First-principles data

According to r²SCAN+rVV10 shifted to the HSE06 gap, YKPo2 (R-3m) has a long-wavelength limit of the optical refractive index n∞ of 2.67, an electronic part of the relative permittivity (εel) of 7.13, a refractive index at 589 nm of 3.16, a zero-frequency electronic birefringence Δn(0) of 0.205, a birefringence value (Δn) at λ = 589 nm of 0.488 and an E_onset (direct absorption, α = 1/μm) of 2.48 eV.